| formula | space group | functional | volume [A^3/atom] |
|---|---|---|---|
| ordered Hf0.5Zr0.5O2 | P2_1/c | MACE-MPA-0 (machine-learned potential) | 13.0 |
| IrRu | R-3m | PET-MAD-S 1.6 (machine-learned potential) | 13.9 |
| C4HfMo2Zr | C2/m | PET-MAD-S 1.6 (machine-learned potential) | 11.4 |
| HfSnO4 | C2/m | optB88-vdW | 14.4 |